Computed values

Task: estimate the revTPSS result for a copper interstitial defect (Cu_i) in orthorhombic Na2TeO4 (space group Pbcn).
Answer: change of the cell's net moment with one Cu atom added 1 μB

Task: estimate the SCAN result for a copper interstitial defect (Cu_i) in cubic MoO3 (space group I23).
Answer: change of the cell's net moment with one Cu atom added 0.00 μB